Computed values

formula; space group; case; functional; remark; result
Rb2KCl3; P-3m1; -; r²SCAN; -; softest optical mode frequency at q = 0 (negative if unstable) 58.02 cm⁻¹
VCrIr3Co3; #187; -; MACE-MPA-0 (machine-learned potential); -; enthalpy of formation -0.20 eV/atom
TiPd; P21/m; -; HSE; -; "DOS within ~0.2 eV of EF 0.770 states/eV per atom; Fermi-surface average of vF 3.865 10⁵ m/s"
MgNiZn; #74; at the lattice parameters of MgIrZn; GGA-PBEsol; -; "DOS within ~0.2 eV of EF 0.440 states/eV per atom; ħω_p (directional average) 4.963 eV; (ρλ)_avg over directions 12.55 10⁻¹⁶ Ω m²"
NaYOsH6; #216; 12 GPa; r²SCAN; -; cell volume per atom 8.5 Å^3/atom
TiWRu4Al2; P4/mmm; -; GGA-PBEsol; -; enthalpy of formation -0.64 eV/atom
TiWIr6; P4/mmm; -; r²SCAN; -; "crystal density 20.00 g/cc; ⟨dNN⟩ 2.717 Å; lattice parameter along the a axis 5.456 Å; cell length c 3.862 Å; mean distance between the titanium site and the 12 closest atoms 2.736 Å"
Ca2N2F; C2/c; -1% biaxial strain in the (001) plane; PET-OMat-S (machine-learned potential); -; "E(ε) − E(0) 1.025 meV/atom; avg. in-plane stress (+ = tension) -1.107 GPa"
ZrAg3; #194; -; HSE; -; softest optical mode frequency at q = 0 (negative if unstable) 25.81 cm⁻¹
Sr2PdH4; #139; -; HSE; -; enthalpy of formation -0.62 eV/atom
Mg3Al; #69; -; HSE; -; "DOS within ~0.4 eV of EF 0.353 states/eV per atom; highest Gamma-point phonon wavenumber of the calculated cell 280.4 cm⁻¹"
Cs2AuAs; #63; -; r²SCAN; -; "lattice parameter along the a axis 11.14 Å; unit-cell edge length b 7.818 Å; cell length c 6.797 Å; crystal density 6.035 g/cc; ⟨dNN⟩ 3.099 Å"
V3MoS5Se3; P3m1; on the lattice of W3MoS5Se3; PBEsol+SOC; -; "DOS within ~0.4 eV of EF 0.407 states/eV per atom; maximum atom-resolved spin moment 0.744 Bohr magnetons; largest orbital moment magnitude on any atom 0.010 Bohr magnetons"
ordered Mg0.4Cd0.6Se0.2S0.8; #8; -; HSE; -; theoretical minimum direct band gap 2.743 eV
Pb5SnTe6; #12; -; PET-MAD-S 1.6 (machine-learned potential); -; compression modulus 38 GPa
Rb4HClBr2; #10; -1% [001] uniaxial strain; r2SCAN+D4; -; "E(ε) − E(0) 0.169 meV/atom; uniaxial stress σ (positive in tension) -0.146 GPa"
CoNi2; #139; biaxially strained by +0.5% in the (001) plane; r²SCAN; -; theoretical bandgap energy 0.00 eV
YRh2PtB; P4/mmm; -; GGA-PBEsol; -; compression modulus 203 GPa
LaCuO3; R-3c; +1.2% uniaxial strain along [0001]; AM05; -; DOS within ~0.2 eV of EF 0.276 states/eV per atom
ordered Mg0.5Zn0.5O; #115; biaxially strained by -1.5% in the (001) plane; rigid-ion Morse (force field); -; "E(ε) − E(0) 1.275 meV/atom; avg. in-plane stress (+ = tension) -1.193 GPa"
NaKHgTe; F-43m; -; PET-OMat-S (machine-learned potential); -; cell volume per atom 32.8 Å^3/atom
WZnAl2; #69; -; vdW-DF3-opt2; -; cell volume per atom 14.6 Å^3/atom
Cs4AuAgAs2; #12; -; r2SCAN+D3(BJ)-ATM; doubtful; "ε∞ (isotropic average) 6.391; polarization-averaged long-wavelength refractive index 2.528"
GeS; #166; -; rVV10; -; softest optical mode frequency at q = 0 (negative if unstable) 67.91 cm⁻¹